First-principles data

4H-Ag [P63/mmc], +2% biaxial strain in the (0001) plane by LDA -> lowest optical phonon frequency at Γ (imaginary shown as negative) 59.94 cm-1
KAcPb2Se4 [I4/mmm] by HSE06 -> formation energy per atom -1.28 eV atom⁻¹
Ba4Mg2BiAsSb2 [Pm] by HSE12s+SOC -> cell volume per atom 37.2 Å³/atom
IBr [P21/c], at 4 GPa by BEEF-vdW -> lowest optical phonon frequency at Γ (imaginary shown as negative) 24.98 cm-1
PtNi [R-3m], -0.5% biaxial strain in the (11-20) plane by r2SCAN -> lowest optical phonon frequency at Γ (imaginary shown as negative) 131.3 cm-1
rock-salt YN [Fm-3m], (001)-plane biaxial strain: +1% by vdW-DF -> elastic strain energy 2.949 meV/atom, direction-averaged in-plane stress σ_ip (positive for tension) 3.082 GPa
tetragonal intermetallic Zr2MoPd [P4/mmm], in the Ta2MoPd lattice by PBEsol (remark: without LO-TO splitting) -> top zone-centre optical mode 271 cm-1
monoclinic ZrSe2Br2 [C2/m] by r2SCAN+D3(BJ) -> formation energy per atom -1.42 eV atom⁻¹
CaInO2I [C2/m] by PBEsol -> total (electronic + ionic) dielectric constant 10.4
rhombohedral mercury lead selenide Hg3Pb2Se5 [R3m] by SevenNet-0 (machine-learned potential) -> lowest optical phonon frequency at Γ (imaginary shown as negative) 10.01 cm-1
rhombohedral ordered Hg0.6Zn0.4Te [R3m] by r2SCAN -> cell volume per atom 32.7 Å³/atom
orthorhombic CaZn4Se4Te [Imm2] by rVV10 -> computed smallest valence-to-conduction band gap at the same k-point 0.843 eV
tetragonal intermetallic MnIn2 [P4/mmm] by PET-OMat-S (machine-learned potential) -> lowest optical phonon frequency at Γ (imaginary shown as negative) 78.26 cm-1
tetragonal Pb4CdS3Se2 [I4mm], +2.25% (110) biaxial strain, out-of-plane dimension fixed by r2SCAN -> elastic strain energy 9.462 meV/atom, direction-averaged in-plane stress σ_ip (positive for tension) 2.250 GPa
PdCu3 [Pmm2] by WC -> DOS near E_F (about ±0.2 eV) 0.326 states/eV per atom, avg. Fermi velocity v_F 7.037 10⁵ m/s
Re2S2SeTe [P3m1] by rev-vdW-DF2 -> cell volume per atom 19.7 Å³/atom
orthorhombic Ca2ZnPAs [Cmc21] by PBEsol -> conduction-band effective mass 0.32 m0
B1 MgSe by LDA -> cell volume per atom 20.0 Å³/atom
BaMgNF [P4/nmm] by PBEsol -> modulus of rigidity (Hill average) 22.66 GPa, E_Hill 61.03 GPa, C11 136.0 GPa, C12 22.97 GPa, C13 38.77 GPa
RbLi2Sb [R-3m] by PET-MAD-S 1.6 (machine-learned potential) -> bulk modulus B 17 GPa
tetragonal intermetallic Ca2LaLu [P4mm] by PBEsol -> C13 20.73 GPa, C33 35.04 GPa, C44 19.47 GPa, ħω_p (directional average) 2.065 eV, Drude plasma frequency for light polarized in the basal plane 2.044 eV, c-axis unscreened plasma energy 2.106 eV
hexagonal intermetallic Ti2RuNiAl2 [P-6m2] by HSE06 (remark: doubtful: it includes the strain energy of another functional's geometry) -> formation energy per atom -0.57 eV atom⁻¹
rhombohedral ordered Sc0.6Ga0.2Al0.2N [R3m], uniaxial [0001] strain of -3% by HSEsol -> computed smallest valence-to-conduction band gap at the same k-point 3.707 eV
trigonal GeTe2 [P-3m1] by LDA (remark: without LO-TO splitting) -> top zone-centre optical mode 167 cm-1
cubic intermetallic CaPd7 [Fm-3m] by r2SCAN+D3(BJ)-ATM+SOC -> DOS near E_F (about ±0.2 eV) 1.254 states/eV per atom
monoclinic zirconium tin oxide ZrSnO4 [C2/c] by r2SCAN -> density 6.591 g/cm3, mean nearest-neighbour distance 2.033 Å, unit-cell parameter a 6.858 Å, lattice parameter b 10.61 Å, cell parameter along the c axis 5.069 Å, conventional unit cell angle β 131.6 degrees
Mg2PtO4 [Cmmm] by PBEsol -> formation energy per atom -1.90 eV atom⁻¹
La2PdSi3 [Pmm2] by HSE06 -> DOS near E_F (about ±0.2 eV) 0.262 states/eV per atom, modulus of rigidity (Hill average) 56.55 GPa, E_Hill 141.7 GPa, Hill-averaged Poisson ratio 0.252, speed of sound (longitudinal, polycrystalline) 5.358 km/s, polycrystalline transverse sound velocity 3.084 km/s
rhombohedral CdSbSe3 [R-3] by r2SCAN+D3(BJ) -> density 5.667 g/cm3, mean nearest-neighbour distance 2.560 Å, unit-cell parameter a 6.777 Å, cell parameter along the c axis 20.82 Å, mean distance d_avg of the 4 nearest atoms from the Sb site 2.558 Å
tetragonal B2PAs [P-4m2] by HSE06 (remark: without LO-TO splitting) -> top zone-centre optical mode 785 cm-1
orthorhombic SrPb4SeS4 [Imm2] by MACE-MPA-0 (machine-learned potential) -> formation energy per atom -0.87 eV atom⁻¹
cubic ordered Sc3Si0.5Ge0.5C [Fm-3m], (001)-plane biaxial strain: +1.6% by SevenNet-0 (machine-learned potential) -> lowest optical phonon frequency at Γ (imaginary shown as negative) -108.9 cm-1